## ZrCl (space group R-3m), r2SCAN structure
PBEsol + Boltzmann transport with a constant mean free path results
remark: the same calculation in r2SCAN missed its lab check; without dispersion, so weakly bound layers or chains may lie too far apart; the lattice has imaginary phonons at 295 K in one or more functionals; the mean Hall coefficient's sign depends on the scattering that is assumed; so anisotropic that a polycrystal's value can lie far from the mean; numerically unsure, as it hardly conducts in one direction
ordinary low-field Hall coefficient RH for B ∥ a at 295 K (negative for electrons): -105 ×10⁻¹⁰ m³/C
low-field ordinary Hall coefficient RH at 295 K for B ∥ c: -22.9 ×10⁻¹⁰ m³/C
ordinary RH at 295 K (low-field limit, directional average, negative if electron-like): -77.5 ×10⁻¹⁰ m³/C

## CuSb3Ti5 (space group P6_3/mcm), r2SCAN-relaxed structure
LAK + Boltzmann transport with a constant mean free path results
remark: the same calculation in r2SCAN missed its lab check; so anisotropic that a polycrystal's value can lie far from the mean
ordinary low-field Hall coefficient RH for B ∥ a at 295 K (negative for electrons): 5.91 ×10⁻¹⁰ m³/C
low-field ordinary Hall coefficient RH at 295 K for B ∥ c: -13.7 ×10⁻¹⁰ m³/C
ordinary RH at 295 K (low-field limit, directional average, negative if electron-like): -0.611 ×10⁻¹⁰ m³/C

## AlLaSi2 (space group P-3m1), r2SCAN-relaxed structure
HSE06 + Boltzmann transport with a constant mean free path results
remark: the same calculation in r2SCAN missed its lab check; so anisotropic that a polycrystal's value can lie far from the mean
ordinary low-field Hall coefficient RH for B ∥ a at 295 K (negative for electrons): -11.2 ×10⁻¹⁰ m³/C
low-field ordinary Hall coefficient RH at 295 K for B ∥ c: -13.3 ×10⁻¹⁰ m³/C
ordinary RH at 295 K (low-field limit, directional average, negative if electron-like): -11.9 ×10⁻¹⁰ m³/C

## C5Y4 (space group Pbam), structure optimized with r2SCAN, axes chosen so that b > a > c
LAK + Boltzmann transport with a constant relaxation time results
remark: the same calculation in r2SCAN missed its lab check on Hall coefficients for a constant mean free path
ordinary low-field Hall coefficient RH for B ∥ a at 295 K (negative for electrons): -3.80 ×10⁻¹⁰ m³/C
ordinary Hall effect (OHE) coefficient in a weak b-axis magnetic field at 295 K (negative for electrons): -3.70 ×10⁻¹⁰ m³/C
low-field ordinary Hall coefficient RH at 295 K for B ∥ c: 10.9 ×10⁻¹⁰ m³/C
ordinary RH at 295 K (low-field limit, directional average, negative if electron-like): 1.14 ×10⁻¹⁰ m³/C

## Heusler AlCu2Zr (space group Fm-3m), r2SCAN-relaxed structure
r2SCAN + Boltzmann transport with a constant relaxation time results
remark: this method missed its lab check on Hall coefficients for a constant mean free path
ordinary RH at 295 K (low-field limit, negative if electron-like): -2.24 ×10⁻¹⁰ m³/C

## BTa2 (space group I4/mcm), r2SCAN-relaxed structure
HSE06 + Boltzmann transport with a constant mean free path results
remark: the same calculation in r2SCAN missed its lab check; the lattice has imaginary phonons at 295 K in one or more functionals; so anisotropic that a polycrystal's value can lie far from the mean
ordinary low-field Hall coefficient RH for B ∥ a at 295 K (negative for electrons): -1.45 ×10⁻¹⁰ m³/C
low-field ordinary Hall coefficient RH at 295 K for B ∥ c: 1.02 ×10⁻¹⁰ m³/C
ordinary RH at 295 K (low-field limit, directional average, negative if electron-like): -0.628 ×10⁻¹⁰ m³/C

## AlAu2Zr3 (space group Fd-3m), r2SCAN-relaxed structure
r2SCAN+SOC + Boltzmann transport with a constant relaxation time results
remark: the same calculation in r2SCAN missed its lab check on Hall coefficients for a constant mean free path
ordinary RH at 295 K (low-field limit, negative if electron-like): 16.8 ×10⁻¹⁰ m³/C

## GeNiTa (space group Pnma), at the r2SCAN equilibrium geometry, lattice constants ordered b < a < c
HSE06 + Boltzmann transport with a constant mean free path results
remark: the same calculation in r2SCAN missed its lab check; a component's sign depends on the scattering that is assumed
ordinary low-field Hall coefficient RH for B ∥ a at 295 K (negative for electrons): 2.81 ×10⁻¹⁰ m³/C
ordinary Hall effect (OHE) coefficient in a weak b-axis magnetic field at 295 K (negative for electrons): 3.74 ×10⁻¹⁰ m³/C
low-field ordinary Hall coefficient RH at 295 K for B ∥ c: 1.65 ×10⁻¹⁰ m³/C
ordinary RH at 295 K (low-field limit, directional average, negative if electron-like): 2.73 ×10⁻¹⁰ m³/C

## P4Zr7 (space group C2/m), structure optimized with r2SCAN, axes chosen so that a > c > b
PBEsol + Boltzmann transport with a constant relaxation time results
remark: the same calculation in r2SCAN missed its lab check on Hall coefficients for a constant mean free path; the mean Hall coefficient's sign depends on the scattering that is assumed; so anisotropic that a polycrystal's value can lie far from the mean
ordinary RH at 295 K (low-field limit, directional average, negative if electron-like): 3.00 ×10⁻¹⁰ m³/C

## CRe2 (space group P6_3/mmc), r2SCAN-relaxed structure
PBEsol + Boltzmann transport with a constant mean free path results
remark: the same calculation in r2SCAN missed its lab check; so anisotropic that a polycrystal's value can lie far from the mean
ordinary low-field Hall coefficient RH for B ∥ a at 295 K (negative for electrons): 0.631 ×10⁻¹⁰ m³/C
low-field ordinary Hall coefficient RH at 295 K for B ∥ c: -2.12 ×10⁻¹⁰ m³/C
ordinary RH at 295 K (low-field limit, directional average, negative if electron-like): -0.285 ×10⁻¹⁰ m³/C

## Ga3RuY (space group Pm-3m), r2SCAN-relaxed structure
r2SCAN + Boltzmann transport with a constant relaxation time results
remark: this method missed its lab check on Hall coefficients for a constant mean free path; the mean Hall coefficient's sign depends on the scattering that is assumed
ordinary RH at 295 K (low-field limit, negative if electron-like): -1.30 ×10⁻¹⁰ m³/C

## NiSb2 (space group Pnnm), r2SCAN structure, axes c < a < b
r2SCAN+SOC + Boltzmann transport with a constant relaxation time results
remark: the same calculation in r2SCAN missed its lab check on Hall coefficients for a constant mean free path; the mean Hall coefficient's sign depends on the scattering that is assumed
ordinary low-field Hall coefficient RH for B ∥ a at 295 K (negative for electrons): 1.45 ×10⁻¹⁰ m³/C
ordinary Hall effect (OHE) coefficient in a weak b-axis magnetic field at 295 K (negative for electrons): 1.76 ×10⁻¹⁰ m³/C
low-field ordinary Hall coefficient RH at 295 K for B ∥ c: -0.573 ×10⁻¹⁰ m³/C
ordinary RH at 295 K (low-field limit, directional average, negative if electron-like): 0.879 ×10⁻¹⁰ m³/C

## CuSnZr (space group Pnma), at the r2SCAN equilibrium geometry, lattice constants ordered b < a < c
r2SCAN+SOC + Boltzmann transport with a constant relaxation time results
remark: the same calculation in r2SCAN missed its lab check on Hall coefficients for a constant mean free path; so anisotropic that a polycrystal's value can lie far from the mean
ordinary low-field Hall coefficient RH for B ∥ a at 295 K (negative for electrons): 16.7 ×10⁻¹⁰ m³/C
ordinary Hall effect (OHE) coefficient in a weak b-axis magnetic field at 295 K (negative for electrons): 3.50 ×10⁻¹⁰ m³/C
low-field ordinary Hall coefficient RH at 295 K for B ∥ c: -1.32 ×10⁻¹⁰ m³/C
ordinary RH at 295 K (low-field limit, directional average, negative if electron-like): 6.28 ×10⁻¹⁰ m³/C

## F6Hg3Nb (space group P-31m), r2SCAN-relaxed structure
LAK + Boltzmann transport with a constant mean free path results
remark: the same calculation in r2SCAN missed its lab check; without dispersion, so weakly bound layers or chains may lie too far apart; the mean Hall coefficient's sign depends on the scattering that is assumed; may not be converged; so anisotropic that a polycrystal's value can lie far from the mean; numerically unsure, as it hardly conducts in one direction
ordinary low-field Hall coefficient RH for B ∥ a at 295 K (negative for electrons): -3.75 ×10⁻¹⁰ m³/C
low-field ordinary Hall coefficient RH at 295 K for B ∥ c: -2.15 ×10⁻¹⁰ m³/C
ordinary RH at 295 K (low-field limit, directional average, negative if electron-like): -3.22 ×10⁻¹⁰ m³/C

## ZrCd (space group P4/nmm), r2SCAN structure
r2SCAN + Boltzmann transport with a constant relaxation time results
remark: this method missed its lab check on Hall coefficients for a constant mean free path; a component's sign depends on the scattering that is assumed
ordinary low-field Hall coefficient RH for B ∥ a at 295 K (negative for electrons): 5.92 ×10⁻¹⁰ m³/C
low-field ordinary Hall coefficient RH at 295 K for B ∥ c: 0.298 ×10⁻¹⁰ m³/C
ordinary RH at 295 K (low-field limit, directional average, negative if electron-like): 4.05 ×10⁻¹⁰ m³/C

## AlB2Ir5Mg2 (space group P4/mbm), r2SCAN-relaxed structure
PBEsol + Boltzmann transport with a constant mean free path results
remark: the same calculation in r2SCAN missed its lab check; a component's sign depends on the scattering that is assumed; so anisotropic that a polycrystal's value can lie far from the mean
ordinary low-field Hall coefficient RH for B ∥ a at 295 K (negative for electrons): 2.85 ×10⁻¹⁰ m³/C
low-field ordinary Hall coefficient RH at 295 K for B ∥ c: -0.854 ×10⁻¹⁰ m³/C
ordinary RH at 295 K (low-field limit, directional average, negative if electron-like): 1.61 ×10⁻¹⁰ m³/C

## AsPdSr (space group P6_3/mmc), r2SCAN-relaxed structure
LAK + Boltzmann transport with a constant mean free path results
remark: the same calculation in r2SCAN missed its lab check; so anisotropic that a polycrystal's value can lie far from the mean
ordinary low-field Hall coefficient RH for B ∥ a at 295 K (negative for electrons): 11.8 ×10⁻¹⁰ m³/C
low-field ordinary Hall coefficient RH at 295 K for B ∥ c: 4.72 ×10⁻¹⁰ m³/C
ordinary RH at 295 K (low-field limit, directional average, negative if electron-like): 9.41 ×10⁻¹⁰ m³/C

## BaGe3Ir (space group I4mm), r2SCAN-relaxed structure
LAK + Boltzmann transport with a constant mean free path results
remark: the same calculation in r2SCAN missed its lab check; the mean Hall coefficient's sign depends on the scattering that is assumed
ordinary low-field Hall coefficient RH for B ∥ a at 295 K (negative for electrons): -1.27 ×10⁻¹⁰ m³/C
low-field ordinary Hall coefficient RH at 295 K for B ∥ c: 2.26 ×10⁻¹⁰ m³/C
ordinary RH at 295 K (low-field limit, directional average, negative if electron-like): -0.096 ×10⁻¹⁰ m³/C

## CaGe2Pt (space group Immm), crystal structure from r²SCAN, cell edges a, b, c in order of increasing length
HSE06 + Boltzmann transport with a constant relaxation time results
remark: the same calculation in r2SCAN missed its lab check on Hall coefficients for a constant mean free path; a component's sign depends on the scattering that is assumed; so anisotropic that a polycrystal's value can lie far from the mean
ordinary low-field Hall coefficient RH for B ∥ a at 295 K (negative for electrons): -1.34 ×10⁻¹⁰ m³/C
ordinary Hall effect (OHE) coefficient in a weak b-axis magnetic field at 295 K (negative for electrons): 1.89 ×10⁻¹⁰ m³/C
low-field ordinary Hall coefficient RH at 295 K for B ∥ c: 1.45 ×10⁻¹⁰ m³/C
ordinary RH at 295 K (low-field limit, directional average, negative if electron-like): 0.663 ×10⁻¹⁰ m³/C

## 1T-CNb2S2 (space group P-3m1), r2SCAN-relaxed structure
r2SCAN + Boltzmann transport with a constant relaxation time results
remark: this method missed its lab check on Hall coefficients for a constant mean free path; without dispersion, so weakly bound layers or chains may lie too far apart; so anisotropic that a polycrystal's value can lie far from the mean; numerically unsure, as it hardly conducts in one direction
ordinary low-field Hall coefficient RH for B ∥ a at 295 K (negative for electrons): -0.448 ×10⁻¹⁰ m³/C
low-field ordinary Hall coefficient RH at 295 K for B ∥ c: -2.71 ×10⁻¹⁰ m³/C
ordinary RH at 295 K (low-field limit, directional average, negative if electron-like): -1.20 ×10⁻¹⁰ m³/C

## BPt2 (space group P6_3/mmc), r2SCAN-relaxed structure
LAK + Boltzmann transport with a constant relaxation time results
remark: the same calculation in r2SCAN missed its lab check on Hall coefficients for a constant mean free path; the lattice has imaginary phonons at 295 K in one or more functionals
ordinary low-field Hall coefficient RH for B ∥ a at 295 K (negative for electrons): 0.244 ×10⁻¹⁰ m³/C
low-field ordinary Hall coefficient RH at 295 K for B ∥ c: 1.20 ×10⁻¹⁰ m³/C
ordinary RH at 295 K (low-field limit, directional average, negative if electron-like): 0.564 ×10⁻¹⁰ m³/C

## Au4KSn6 (space group Fddd), crystal structure from r²SCAN, cell edges a, b, c in order of increasing length
PBEsol + Boltzmann transport with a constant mean free path results
remark: the same calculation in r2SCAN missed its lab check; so anisotropic that a polycrystal's value can lie far from the mean
ordinary low-field Hall coefficient RH for B ∥ a at 295 K (negative for electrons): 7.72 ×10⁻¹⁰ m³/C
ordinary Hall effect (OHE) coefficient in a weak b-axis magnetic field at 295 K (negative for electrons): 3.17 ×10⁻¹⁰ m³/C
low-field ordinary Hall coefficient RH at 295 K for B ∥ c: 5.67 ×10⁻¹⁰ m³/C
ordinary RH at 295 K (low-field limit, directional average, negative if electron-like): 5.52 ×10⁻¹⁰ m³/C

## NiScSn (space group P-62m), r2SCAN-relaxed structure
PBEsol + Boltzmann transport with a constant relaxation time results
remark: the same calculation in r2SCAN missed its lab check on Hall coefficients for a constant mean free path; so anisotropic that a polycrystal's value can lie far from the mean
ordinary low-field Hall coefficient RH for B ∥ a at 295 K (negative for electrons): 1.96 ×10⁻¹⁰ m³/C
low-field ordinary Hall coefficient RH at 295 K for B ∥ c: 18.0 ×10⁻¹⁰ m³/C
ordinary RH at 295 K (low-field limit, directional average, negative if electron-like): 7.30 ×10⁻¹⁰ m³/C

## C15 Ni2Zr, r2SCAN-relaxed structure
LAK + Boltzmann transport with a constant relaxation time results
remark: the same calculation in r2SCAN missed its lab check on Hall coefficients for a constant mean free path; the lattice has imaginary phonons at 295 K in one or more functionals; the mean Hall coefficient's sign depends on the scattering that is assumed
ordinary RH at 295 K (low-field limit, negative if electron-like): 3.73 ×10⁻¹⁰ m³/C